| Compound | Space group | Case | Functional | Remark | Result |
|---|---|---|---|---|---|
| HgMn3S2Te2 | Cm | on the lattice of HgZn3S2Te2 | DFT-PBEsol | - | ⟨dNN⟩ 2.479 angstrom; average nearest-neighbor distance at the 4-coordinate Mn site 2.481 angstrom |
| MgHgCdTe3 | I4mm | P = 1 GPa | BLYP | - | D(E) averaged from about 0.2 eV below to about 0.2 eV above EF 0.352 states/eV per atom |
| V6RhPd | Pm-3 | - | DFT-HSE06 | - | bulk modulus B0 235 GPa |
| BaAl2SnO6 | R-3 | on the lattice of BaAl2PbO6 | HSE06+BSE | - | BSE refractive index at 589 nm 1.865 |
| MoIrCu2Al2 | Fmm2 | - | DFT-PBEsol | - | volume 13.7 Å³ per atom |
| RuAg | P4/mmm | same cell size and shape as AgCu | DFT-PBEsol | - | power reflection coefficient at 589 nm 76.25 %; optical constant n at 589 nm 2.128; imaginary refractive index (589 nm) 5.104; optical constant n at 193 nm 0.986; imaginary refractive index (193 nm) 1.841 |
| Ru2Cr | C2/m | (001)-plane biaxial strain: +2.4% | PET-OMat-S (machine-learned potential) | - | volume 13.5 Å³ per atom |
| scheelite-type WBaO4 | - | initially C2/c | r2SCAN50 | doubtful: a label or description may not fit the structure that was computed | calculated minimum direct energy gap 9.549 eV |